Calculated properties

Mg2SrF6(11-20) (P-31m), thickness t = 7.9 Å | DFT (PBEsol) | E_surf 0.7 J/m^2
W2SrO6(010) (C2/m), thickness t = 8.8 Å | r2SCAN meta-GGA | E_surf 1.0 J/m^2